Calculated properties

We ran r2SCAN on Ni at the Co position (NiCo) in rhombohedral Cr2CoGaO6 [R3] (25% Ni) and found that its total spin magnetic moment of the cell is 31 μB and its maximum site-projected spin moment is 2.505 μB.
We ran vdW-DF-C09 on vanadium at the W position (next to 6 S) in hexagonal ordered W0.5Mo0.5SSe [P-6m2] (1 in 6) (remark: doubtful) and found that its total spin magnetic moment of the cell is 0.001 μB and its maximum site-projected spin moment is 0.000 μB.
When Ra substituting for Cs in CsBF4 [Pnma] (1 in 4) is calculated with r2SCAN (remark: doubtful), the total spin magnetic moment of the cell is 0.500 μB and the maximum site-projected spin moment is 0.055 μB.
When Nb at the Si position (NbSi) in monoclinic silicon ditelluride (SiTe2) [C2/c] (1 in 12) is calculated with r2SCAN, the total spin magnetic moment of the cell is 1 μB and the maximum site-projected spin moment is 0.760 μB.
We ran PBEsol on Zn substituting for Li in LiSbF6 [R-3] (1 in 4) (remark: doubtful) and found that its total spin magnetic moment of the cell is 0.401 μB and its maximum site-projected spin moment is 0.039 μB.
We ran r2SCAN on Al at the Ni position (AlNi) (site 5 of 5) in trigonal Co3Ni5Cu2 [P3m1] (20% Al) (remark: doubtful) and found that its total spin magnetic moment of the cell is 8.435 μB.
We ran vdW-DF-cx on Hf at the Y position (HfY) in rhombohedral Y6IrO12 [R-3] (1 in 12) and found that its total spin magnetic moment of the cell is 5 μB and its maximum site-projected spin moment is 1.358 μB.
When a neutral vacant Al site (VAl) (4-fold site) in monoclinic MgInAlO4 [Cm] (28-atom cell) is calculated with PBEsol+SOC, the total spin magnetic moment of the cell is 2.998 μB, the maximum site-projected spin moment is 0.595 μB and the largest magnitude of the atomic orbital moment μL is 0.002 μB.